Computed values

## Pb3S2Te (P63mc)
r2SCAN meta-GGA results
density: 6.010 g/cm³
mean distance to the nearest neighbour: 2.858 Å
lattice constant a: 5.050 Å
lattice constant c: 20.35 Å
mean distance from the Pb site to its 4 nearest neighbours: 2.957 Å

## InAl2As3 (Imm2)
HSE06@PBE results
theoretical smallest direct gap: 1.793 eV

## cubic In2MnZnF6 (Fm-3m, cubic), under uniaxial strain of -1% in the [110] direction
r2SCAN meta-GGA results
magnetic moment: 0.5 μB/atom

## tetragonal Pb2CdTe3 (I4/mmm, tetragonal), keeping the Hg2CdTe3 lattice
DFT (PBEsol) results
density of states within about 0.2 eV of the Fermi level: 0.191 states/eV per atom

## Cs5CoSeO2 (P4/mmm)
AM05+U+SOC results
largest spin moment on one atom: 1.902 μB
largest orbital moment on one atom, in size: 0.016 μB

## cubic Ca2BiTaO6 (Fm-3m, cubic)
r2SCAN meta-GGA results
hole mass (harmonic mean over directions): 0.344 m_e
energy relative to the Amm2 structure: 136.8 meV/atom

## orthorhombic TaNbRu2Co4 (Pmm2, orthorhombic)
MACE-MPA-0 (machine-learned potential) results
shear modulus (Hill average): 98.56 GPa
Young's modulus (Hill average): 260.8 GPa
Poisson's ratio (Hill average): 0.323
longitudinal speed of sound in a polycrystal: 5.790 km/s
transverse speed of sound in a polycrystal: 2.961 km/s
elastic Debye temperature: 418.5 K

## MoSn3Se8, 2D sheet
PBEsol+SOC results
remark: not the ground state
magnetic moment: 0.1 μB/atom

## trigonal GeP4S7 (P-3m1, trigonal)
r²SCAN+rVV10 results
electron effective mass: 0.34 m_e

## cubic As (Pm-3m, cubic)
r2SCAN meta-GGA results
remark: doubtful: the k-mesh, or the interpolation on it, may be too coarse
reflectance at 589 nm: 91.29 %
refractive index at 589 nm: 1.195
extinction coefficient at 589 nm: 7.075
refractive index at 193 nm: 0.689
extinction coefficient at 193 nm: 0.665
measured: As (R-3m): refractive index 3.54 (at 589 nm)

## rhombohedral CuInSn6 (R-3, rhombohedral)
HSE06 hybrid DFT results
density of states within about 0.2 eV of the Fermi level: 0.405 states/eV per atom

## monoclinic Mo4ReS9Te (Cm, monoclinic)
rVV10 results
lattice constant a: 18.17 Å
lattice constant b: 3.278 Å
lattice constant c: 9.835 Å
density: 5.619 g/cm³
mean distance to the nearest neighbour: 2.446 Å
β of the conventional cell: 95.61 °

## PF3 (Ama2), -0.75% biaxial strain in the (100) plane
HSE06+D3 results
electron effective mass: 1.75 m_e

## tetragonal MgPt4PdSb (P4/mmm, tetragonal), (001) plane strained biaxially by -1.5%
HSEsol results
density of states within about 0.2 eV of the Fermi level: 0.248 states/eV per atom

## SrAg2SnS4 (I222), -0.8% uniaxial strain along [010]
MS0 results
volume: 25 Å³/atom

## trigonal Cd6SSeTe4 (P-3m1, trigonal)
MACE-MPA-0 (machine-learned potential) results
remark: without LO-TO splitting
highest zone-center phonon: 163 cm-1